Simulation summary

Compound, Symmetry, Method, Calculated bandgap [eV]
GeSeF, C2/m, HSE, 2.45
K2PdF4, C2/m, HSE, 4.36
Ag2HfF6, P2_1/c, HSE, 4.41
Ac2MgH8, Imm2, HSE, 2.89
Na2CuSe2, Cmc2_1, HSE, 0.00
Cs3HSe2O8, C2/c, HSE, 6.09
YInTeO6, P312, r²SCAN, 3.50
Na3CoF6, P2_1/c, HSE, 4.17